{"formula": "trigonal AuIn₄Te₂", "sg": "#164", "xc": "r²SCAN+rVV10", "formation energy [eV per atom]": -0.23}
{"formula": "trigonal DyGa₂LuZn₂", "sg": "#156", "xc": "r2SCAN", "formation energy [eV per atom]": -0.65}
{"formula": "orthorhombic BMgRh", "sg": "#62", "xc": "r2SCAN", "formation energy [eV per atom]": -0.38}
{"formula": "rhombohedral Al₃N₁₆Zr₁₀", "sg": "#166", "xc": "r2SCAN", "formation energy [eV per atom]": -1.64}
{"formula": "tetragonal Cd₂ClP", "sg": "#122", "xc": "r²SCAN+rVV10", "formation energy [eV per atom]": -0.57}
{"formula": "Ni3Be2Zn", "sg": "P4/mmm", "xc": "r2SCAN", "formation energy [eV per atom]": -0.39}
{"formula": "Ag3Sn2Si3P6", "sg": "I-43m", "xc": "r²SCAN+rVV10", "formation energy [eV per atom]": -0.17}
{"formula": "Dy2FeB6", "sg": "Pmma", "xc": "r2SCAN", "formation energy [eV per atom]": -0.59}
{"formula": "Co3NiB2", "sg": "Pma2", "xc": "r2SCAN", "formation energy [eV per atom]": -0.18}
{"formula": "AlTi3V2N3", "sg": "P4/mmm", "xc": "r2SCAN", "formation energy [eV per atom]": -1.35}
{"formula": "hexagonal AlCuPr", "sg": "#189", "xc": "r2SCAN", "formation energy [eV per atom]": -0.38}
{"formula": "tetragonal Pa₂Te", "sg": "#129", "xc": "r²SCAN+D4", "formation energy [eV per atom]": -0.35}